DFT results

Formula  Space group  Case  Functional  Remark  Substitution energy [eV]
CaBi2HfO6  R3  Hg-on-Bi substitution (site 2 of 2), 1-in-6 replacement  LDA  doubtful: it includes the strain energy of another functional's geometry  3.1
Y5S7  C2/m  Br-on-S substitution (site 2 of 4), 1-in-21 replacement  PBEsol  -  0.8
trigonal BaSi2  P-3m1  Ta substituting for Ba, 1 in 9  r2SCAN+SOC  -  3.2
Rh7Al  Fm-3m  Au-on-Rh substitution (next to 2 Al and 10 Rh), 1-in-28 replacement  PET-OMat-S (machine-learned potential)  -  0.5
L12 Pd3Sn  -  Mo-on-Sn substitution, 1-in-8 replacement  SCAN  doubtful: it includes the strain energy of another functional's geometry  2.2
La2PdAu3Ge4  C222  Cu substituting for Au (4-fold site), 1 in 9  PBEsol  -  0.2
CaLaPd4Ge2  P-6m2  Sn-on-Ge substitution, 1-in-8 replacement  r2SCAN  -  0.0
HgRhF6  R-3  Au-on-Hg substitution, 1-in-4 replacement  r2SCAN  doubtful  2.1
L12 Pt3Ag  Pm-3m  Al-on-Pt substitution, 1-in-24 replacement  PBEsol  -  -2.0
MgBi2O6  P42/mnm  Mn-on-Bi substitution, 1-in-8 replacement  r2SCAN  -  -1.0
ordered CdS0.6Se0.4  C2  Cu-on-Cd substitution (site 1 of 3), 1-in-15 replacement  PET-OMat-S+D3(BJ) (machine-learned potential)  -  1.3
Ti2MnIr2NiAl2  P-4m2  Ru-on-Ir substitution (site 1 of 2), 1-in-8 replacement  PBEsol  -  0.6
Ta2Nb3VC3  P3m1  Cr-on-vanadium substitution, 1-in-4 replacement  GAM  -  0.9
ZrGe2Si3N8  Imm2  C-on-N substitution (next to 1 Ge and 3 Si), 1-in-16 replacement  MACE-MPA-0 (machine-learned potential)  -  1.9
huanzalaite (magnesium tungstate)  -  S-on-O substitution (next to 1 W), 1-in-16 replacement  r2SCAN  -  4.5
chalcopyrite ZnSnAs2  I-42d  Mg substituting for Sn, 1 in 8  r2SCAN  -  0.4
CaPd2PAs  I4mm  Sn-on-As substitution, 1-in-9 replacement  r2SCAN  -  0.6
Ba5Nb4O15  P-3m1  Ca-on-Nb substitution (3-fold site), 1-in-4 replacement  WC  doubtful: it includes the strain energy of another functional's geometry  6.9
Ge2Se3  R-3m  P-on-Se substitution (6-fold site), 1-in-21 replacement  PBEsol  doubtful: it includes the strain energy of another functional's geometry  0.5
ZrTiTe4  P2/m  Ca substituting for Ti, 1 in 4  r2SCAN+rVV10  -  -0.3
La5In2As  I4/mcm  Sn substituting for As, 1 in 4  r2SCAN+SOC  doubtful: it includes the strain energy of another functional's geometry  0.8
ordered Mg0.25Cd0.25Zn0.5Se  Cm  P-on-Se substitution (next to 1 Cd, 1 Mg and 2 Zn), 1-in-16 replacement  PBEsol  doubtful: it relaxed to a cell whose proportions differ from the given one's by over 8%  2.2
Heusler NbNi2Ga  -  Ta-on-Nb substitution, 1-in-8 replacement  r2SCAN  -  0.0
Mo3ReS6Se2  Imm2  Ta-on-Mo substitution (next to 6 S), 1-in-6 replacement  rVV10  -  -1.9